Crystal & System & Theory & F–Si distance (bond to the surface, before recoil) [Å] & net Bader charge of the kicked fluorine atom prior to recoil [e] \\
\hline
(2×1)-reconstructed Si(100) surface with one Cl per dimer atom, of which 3.4 per nm² are then replaced with F & recoil ejection of F from the surface, F recoil perpendicular to and away from the surface, site 0.42 Å below the outermost atom, 1 F–Si surface bond, cell area 1.18 nm², 0 K & r2SCAN & 1.61 & -0.85 \\